Computed values

1. Si dangling bond (backed by two N and one O) with Al in place of the Si near the interface of SiO2 on Si3N4, 0.7 Å into the amorphous Si3N4 from interface 2: HISS (remark: one site in one model; shallow levels aren't counted; includes a wider rearrangement of the stack) stable charge state at the VBM of amorphous Si3N4 0.00 e, thermodynamically stable charge state for EF at the a-Si3N4 CBM -1 e